Compound	Case	Theory	Remark	Energy of the adsorbed products relative to the separated reactants [eV]
a-Al$_2$O$_3$ slab with 7.2 surface OH per nm²	reaction [C2H3O2]* + MoOCl4 → Cl* + [C2H3O2]MoOCl3* at a full inhibitor layer of acetic acid (bound by AcOH + OH* → C2H3O2* + H2O; 5.4 per nm²), cell footprint 1.11 nm²	HSE06-D3(BJ)//r2SCAN+rVV10	not checked against measurements; one patch of a glass that a learned potential made; other bonds change too; the reference layer relaxed to a lower form; the slab has a lower form	0.47